{"compound": "WMo9Ge4Si2", "space_group": "P1", "system": "neutral vacant molybdenum site (site 5 of 8), 32 atoms per supercell, pure elements as reference", "method": "MS-B86bl", "remark": "doubtful: it includes the strain energy of another functional's geometry", "defect formation enthalpy ΔHf [eV]": 1.65}
{"compound": "ErH3O3", "space_group": "P6_3/m", "system": "(0001) facet, 5.2-Å-thick slab", "method": "PBEsol", "remark": "not the ground state", "magnetic moment [μB/atom]": 0.43}
{"compound": "IrSbTe", "space_group": "P2_13", "system": "(001) facet, 9.6-Å-thick slab", "method": "PBEsol", "conduction band minimum below the vacuum level [eV]": 4.64}
{"compound": "NbW3S2Se6", "space_group": "Imm2", "system": "substitutional aluminum on the tungsten site (next to 6 Se), 1 of 6 replaced", "method": "rVV10", "substitution energy [eV]": 2.25}
{"compound": "lanthanum(III) selenide", "space_group": "P2_1/m", "system": "(001) facet, 8.4-Å-thick slab", "method": "HISS", "conduction band minimum below the vacuum level [eV]": 2.61}
{"compound": "monoclinic cesium tin chloride", "system": "(001) facet, 15.3-Å-thick slab", "method": "PBEsol", "specific surface energy [J/m^2]": 0.06}
{"compound": "lanthanum ferrite", "space_group": "Imma", "system": "substitutional sulfur on the oxygen site (5-fold site), with 16.7% sulfur", "method": "mBEEF", "remark": "doubtful: the average over energy may be far from the value at the Fermi level itself, and can even change the other way", "near-Fermi-level density of states (DOS, window half-width ≈ 0.4 eV) [states/eV per atom]": 0.200, "spin polarization near EF [%]": -60.77}
{"compound": "tetragonal CsAgCl2", "system": "neutral vacant cesium site, 32 atoms per supercell, pure elements as reference", "method": "PBEsol", "defect formation enthalpy ΔHf [eV]": 4.03}
{"compound": "SnB2O3F2", "space_group": "Cm", "method": "r²SCAN+rVV10", "volume per atom [Å^3/atom]": 10.2}
{"compound": "ScCu5", "space_group": "P6/mmm", "system": "Pd substituting for Cu (6-fold site), 3.33% Pd", "method": "HSE06", "near-Fermi-level density of states (DOS, window half-width ≈ 0.4 eV) [states/eV per atom]": 0.401}
{"compound": "InNiO3", "space_group": "Pnma", "system": "(001) surface, 5.1 Å film", "method": "HSE06", "calculated band-gap energy [eV]": 1.51}
{"compound": "ZrPd2Au", "space_group": "I4/mmm", "system": "(100) facet, 4.0-Å-thick slab", "method": "r2SCAN", "work function Φ [eV]": 4.59}
{"compound": "Ga2Al3N4P", "space_group": "R3m", "system": "substitutional carbon on the nitrogen site (site 3 of 4), 1 of 12 replaced", "method": "optB88-vdW", "near-Fermi-level density of states (DOS, window half-width ≈ 0.4 eV) [states/eV per atom]": 0.048}
{"compound": "Pd4Au3In2", "space_group": "C2/m", "system": "neutral vacant gold site (next to 3 Au, 3 In and 6 Pd), 36 atoms per supercell, pure elements as reference", "method": "PET-MAD-S 1.6 (machine-learned potential)", "defect formation enthalpy ΔHf [eV]": 0.80}
{"compound": "Sc5AuAl4", "space_group": "P4/mmm", "system": "(101) facet, 9.9-Å-thick slab", "method": "PET-OMAD-S (machine-learned potential)", "specific surface energy [J/m^2]": 1.58}
{"compound": "HgZnSTe", "space_group": "Cm", "method": "N12", "volume per atom [Å^3/atom]": 26.7}